{"formula": "amorphous InGaZnO4 cooled from the melt at 270 K/ps", "case": "H atom (neighbours Zn at 1.75 Å (which has 3 O), Zn at 1.78 Å (3 O), Ga at 2.05 Å (3 O); nearest O at 2.48 and 2.53 Å; H at 2.20 Å) at an O vacancy holding two H (charge 0; as two H on metals; the missing O was bonded to 1 In, 1 Ga and 2 Zn; nearest metals Ga at 1.8 Å, Zn at 2.0 Å, In at 2.2 Å, Zn at 2.3 Å and In at 3.6 Å)", "xc": "LAK on r2SCAN geometries", "remark": "such values missed their lab check, which had only other elements; a learned potential made the glass", "NQCC C_Q for ²H [MHz]": -0.038, "EFG tensor asymmetry": 0.25}